formula, symmetry, system, theory, result
Ni2PdPtSi2, P4mm, "neutral antisite Ni on the Pt sublattice (Ni_Pt), 24-atom cell", HSE06 hybrid DFT, DOS near EF (about ±0.4 eV) 0.129 states/eV per atom
Rh4CdMg7, C2/m, close pair, r2SCAN meta-GGA, shortest Cd···Cd pair distance d_min 3.099 Å